Compound, Space group, System, Theory, Remark, Result
Zr2N2S, P63/mmc, "As substituting for S, 25% As", r2SCAN+D3(BJ), doubtful, total spin moment per cell 0.102 μ_B; maximum local spin moment 0.056 μ_B
Hf2TiVO8, "P1, triclinic", "neutral v_Hf (site 1 of 2), 36 atoms per supercell", r2SCAN+D3(BJ), -, total spin moment per cell 1 μ_B; maximum local spin moment 0.714 μ_B
NaLi3H8N4, I-4, "neutral Li vacancy (6-fold site), 32-atom cell", vdW-DF-cx, -, total spin moment per cell 1 μ_B; maximum local spin moment 0.396 μ_B
scheelite-type HfGeO4, -, "Sc_Hf, sublattice concentration 1/4", r2SCAN meta-GGA, -, total spin moment per cell 1 μ_B; maximum local spin moment 0.078 μ_B
YInN2, Cmmm, "C substituting for N (site 3 of 4), 6.25% C", r2SCAN meta-GGA, -, total spin moment per cell 1 μ_B; maximum local spin moment 0.267 μ_B
ZrO2, Pbcn, "neutral Zr interstitial, 24-atom cell", DFT (PBE), -, total spin moment per cell 2 μ_B
CsHgF3, "P4/mmm, tetragonal", "neutral V_Hg, 30-atom simulation cell, -1.2% equibiaxial strain parallel to (001)", DFT (PBE), doubtful, total spin moment per cell 0.437 μ_B; maximum local spin moment 0.041 μ_B
ScInN2, P3m1, "C substituting for N (next to 3 In and 1 Sc), 1 in 18", r2SCAN meta-GGA, -, total spin moment per cell 1 μ_B; maximum local spin moment 0.483 μ_B
α-quartz SiO2, -, "neutral V_Si, 27 atoms per supercell", DFT (PBE), -, total spin moment per cell 4 μ_B; maximum local spin moment 0.744 μ_B
ε-FeSi, -, "Mn_Fe, 12.5% Mn doping", r2SCAN meta-GGA, "doubtful: the moment doesn't fit the electron count, so bands are partly filled on this k-mesh", total spin moment per cell 9.18 μ_B; maximum local spin moment 2.725 μ_B
GaAl3N4, "P3m1, trigonal", "C_N (site 4 of 4), +3% equibiaxial strain parallel to (0001), C doping level 25%", DFT-LDA, doubtful, total spin moment per cell 0.209 μ_B; maximum local spin moment 0.061 μ_B
CdMnTe2, "Cm, monoclinic", "neutral Te_i, 32 atoms per supercell", DFT-LDA, -, total spin moment per cell 0.000 μ_B; maximum local spin moment 4.443 μ_B
Mg2Zn3S5, R3m, "Sb substituting for Mg (site 2 of 2), 1 in 8", AM05, -, total spin moment per cell 1 μ_B; maximum local spin moment 0.516 μ_B
LiMnRhO4, "Imma, orthorhombic", "neutral Mn_Rh, 28 atoms per supercell", DFT (PBEsol), -, total spin moment per cell 14 μ_B; maximum local spin moment 2.627 μ_B
ZnSiN2, "P3m1, trigonal", "Cu_Zn, sublattice concentration 1/9", DFT (PBE), doubtful, total spin moment per cell 0.997 μ_B
GaAlO3, "R3, rhombohedral", "neutral V_Ga (6-fold site), 40 atoms per supercell", r2SCAN meta-GGA, -, total spin moment per cell 3 μ_B; maximum local spin moment 0.282 μ_B
InGaSb2, "P3m1, trigonal", "neutral Sb_In, 36 atoms per supercell", DFT (PBEsol), doubtful, total spin moment per cell 0.239 μ_B; maximum local spin moment 0.028 μ_B
Mg3Zn2O5, "C2/m, monoclinic", "Au_Zn, sublattice concentration 1/6", DFT (PBEsol), -, total spin moment per cell 1 μ_B; maximum local spin moment 0.459 μ_B
HfZrO4, "Pmma, orthorhombic", "neutral Li_i, 24 atoms per supercell", HSE03, doubtful, total spin moment per cell 0.000 μ_B; maximum local spin moment 0.000 μ_B
ZrTiO4, I-4m2, "Bi substituting for Ti, 1 in 5", revPBE, -, total spin moment per cell 1 μ_B; maximum local spin moment 0.165 μ_B
HfZr2TiO8, "I-4, tetragonal", "Bi_Hf, sublattice concentration 1/4", PBE+U, -, total spin moment per cell 1 μ_B; maximum local spin moment 0.169 μ_B
Si3Ge3N8, "Pm, monoclinic", "Sb_Ge (site 1 of 3), sublattice concentration 1/6", PBE+D3, doubtful, total spin moment per cell 0.930 μ_B
CoZn3O4, "Pm, monoclinic", "Al_Zn (site 3 of 3), sublattice concentration 1/12", DFT (PBEsol), -, total spin moment per cell 0.000 μ_B; maximum local spin moment 2.176 μ_B
SnGe2SiO8, "C2/m, monoclinic", "Cl_O (next to 2 Ge and 1 Si), 12.5% Cl doping", mBJ, -, total spin moment per cell 0.917 μ_B; maximum local spin moment 0.432 μ_B
FePO3, R3m, "neutral Fe vacancy, 40-atom cell", DFT (PBEsol), -, total spin moment per cell 4 μ_B; maximum local spin moment 3.735 μ_B
ScAlSb2, "R3m, rhombohedral", "neutral V_Al, 28 atoms per supercell", DFT (PBE), -, total spin moment per cell 0.998 μ_B; maximum local spin moment 0.081 μ_B
Ge3SiO8, "C2, monoclinic", "In_Ge (site 2 of 2), sublattice concentration 1/6", DFT (PBEsol), -, total spin moment per cell 1 μ_B; maximum local spin moment 0.167 μ_B
Mg3GaAlO6, R3m, "neutral Ga vacancy, 44-atom cell", r2SCAN meta-GGA, -, total spin moment per cell 3 μ_B; maximum local spin moment 0.609 μ_B
Al3PAs2, "Cc, monoclinic", "neutral V_P, 36 atoms per supercell", DFT (PBEsol), "doubtful: the moment doesn't fit the electron count, so bands are partly filled on this k-mesh", total spin moment per cell 0.661 μ_B; maximum local spin moment 0.028 μ_B
MgBe3O4, "Cm, monoclinic", "neutral V_Be (site 3 of 3), 32 atoms per supercell", DFT-LDA, -, total spin moment per cell 1.999 μ_B; maximum local spin moment 0.343 μ_B
Li5NCl2, "R-3m, rhombohedral", "Si_N, sublattice concentration 1/4", WC, "doubtful: the moment doesn't fit the electron count, so bands are partly filled on this k-mesh", total spin moment per cell 0.778 μ_B; maximum local spin moment 0.290 μ_B
GeSiN2O, "Cm, monoclinic", "neutral V_Ge, 30-atom supercell, -2.25% in-plane biaxial strain, (100)-oriented in the ordered crystal's frame", LAK, -, total spin moment per cell 4 μ_B; maximum local spin moment 0.649 μ_B